{"compound": "LaCl3(10-10)", "system": "reaction La* + 3 Cl* + 3 Hacnac(g) → La vacancy + La(acnac)3(g) + 3 HCl(g) (acnac = 4-iminopent-2-en-2-olate) at a top La atom (originally bonded to 8 Cl), 1.96 nm² cell", "method": "RPBE//r²SCAN+rVV10", "remark": "r2SCAN+rVV10 missed its lab check on which materials etch", "overall ΔE per removed atom [eV]": 3.09}
{"compound": "(1̄11) face of β-ZrF₄", "system": "reaction Zr* + 4 F* + 2 SiI4(g) → Zr vacancy + ZrF2I2(g) + 2 SiFI3(g) at a top Zr atom (originally bonded to 6 F), 1.80 nm² cell", "method": "r²SCAN+rVV10", "remark": "this method missed its lab check on which materials etch", "overall ΔE per removed atom [eV]": 2.20}
{"compound": "bulk solid BaF₂", "space_group": "Fm-3m", "system": "etch reaction BaF2(s) + 2 pyridine(g) → BaF2(py)2(g) (py = pyridine)", "method": "HSE06-D3(BJ)//r²SCAN+rVV10", "remark": "only r2SCAN+rVV10 has a lab check's verdict", "overall ΔE per removed atom [eV]": 2.63}
{"compound": "fluorinated MgO(111), with 13.1 F per nm²", "system": "reaction Mg* + 2 F* + CH4(g) → Mg vacancy + MgF(CH3)(g) + HF(g) at a top Mg atom (originally bonded to 3 O and 3 F), 1.22 nm² cell", "method": "RPBE//r²SCAN+rVV10", "remark": "r2SCAN+rVV10 missed its lab check on which materials etch", "overall ΔE per removed atom [eV]": 7.02}